DFT results

When YbRu4B4 (space group I4_1/acd) is calculated with r2SCAN meta-GGA, the energy of formation is -0.46 eV/atom.
We ran r2SCAN meta-GGA on SrSeF (space group Immm) and found that its energy of formation is -2.80 eV/atom.
When SrIrF6 (space group P-1) is calculated with r2SCAN meta-GGA, the energy of formation is -2.68 eV/atom.
When CuSi64 (space group R-3m) is calculated with r2SCAN meta-GGA, the energy of formation is 0.03 eV/atom.
We ran r2SCAN meta-GGA on SrAu3Zn2 (space group Cmcm) and found that its energy of formation is -0.55 eV/atom.
When Ti2BiSe (space group P2_1/c) is calculated with r2SCAN meta-GGA, the energy of formation is -0.72 eV/atom.
When PbYCuSe3 (space group Cmcm) is calculated with r2SCAN meta-GGA, the energy of formation is -1.19 eV/atom.
When CuPd2F6 (space group C2/c) is calculated with r2SCAN+U+rVV10, the energy of formation is -1.39 eV/atom.
We ran r2SCAN+rVV10 on TeSe2 (space group P1) and found that its energy of formation is 0.02 eV/atom.
When La2Mg4IrAu (space group Amm2) is calculated with r2SCAN meta-GGA, the energy of formation is -0.53 eV/atom.
We ran r2SCAN meta-GGA on CeGa6 (space group P4/nbm) and found that its energy of formation is -0.37 eV/atom.
When Rb2CuAgH4 (space group Fddd) is calculated with r2SCAN meta-GGA, the energy of formation is -0.14 eV/atom.
We ran r2SCAN meta-GGA on MgNiZn (space group I4mm) and found that its energy of formation is -0.15 eV/atom.
When PtSnTe (space group P213) is calculated with r2SCAN meta-GGA, the energy of formation is -0.55 eV/atom.
We ran r2SCAN meta-GGA on Sr6MgCu (space group Amm2) and found that its energy of formation is 0.04 eV/atom.
We ran r2SCAN+rVV10 on Na2InPaTe4 (space group P2/m) and found that its energy of formation is -0.92 eV/atom.